Computed values

| Formula | System | Functional | Remark | net GPC (Ir, 100 °C) [atoms/nm²] |
|---|---|---|---|---|
| thermal ALD of Ir on Ir(111) from Ir(Me-amd)(CO)2, then chd | doses: 10 Pa for 2 s then 100 Pa for 10 s, with 5 s purges, Me-amd: N,N'-dimethylacetamidinate, chd: 1,3-cyclohexadiene | a mean-field microkinetic model on optB88-vdW//rev-vdW-DF2 (worse than guessing on published processes) | this model missed its lab check; the model has no sink for the precursor's carbon, so any that stays limits growth; no growth of Ir, with solid C favoured; that may be false, as this functional puts deposition too far uphill; not yet steady | 0.052 |